Simulation summary

Within r²SCAN+rVV10, tricarbonyl(1,3-cyclohexadiene)ruthenium adsorbed on AlN(0001) with three NH2 and one NH3 per four surface Al atoms (1.00 nm² surface unit cell) (remark: not checked against measurements; the polar slab has an unscreened field) is found to have an adsorption energy for molecular (undissociated) adsorption, negative if favourable of -0.63 eV. Bis(tert-butylimido)bis(dimethylamido)molybdenum adsorbed on a full inhibitor layer of (dimethylamino)trimethylsilane (bound by SiMe3(NMe2) → SiC5H14N* + ½ H2; 2.0 per nm²), less one molecule per cell, on bare W(110) (1.48 nm² cell) was studied in optB88-vdW//r²SCAN+rVV10 (remark: not checked against measurements; the inhibitors move aside, over an unknown barrier), where its adsorption energy for molecular (undissociated) adsorption, negative if favourable equals -3.05 eV. SiH2Cl2 adsorbed on H/Ge(100)-(2×1) at one H per dimer atom (1.28 nm² surface unit cell) was studied in r²SCAN+rVV10 (remark: not checked against measurements), where its adsorption energy for molecular (undissociated) adsorption, negative if favourable equals -0.30 eV. MoO2Cl2 adsorbed on a full inhibitor layer of iodoethane (bound by EtI + H* → C2H5* + HI; 4.5 per nm²), less one molecule per cell, on amorphous Al2O3 with 7.2 OH per nm² (1.11 nm² cell) was studied in r²SCAN+rVV10 (remark: not checked against measurements; one patch of a glass that a learned potential made; the slab has a lower form), where its adsorption energy for molecular (undissociated) adsorption, negative if favourable equals -1.18 eV.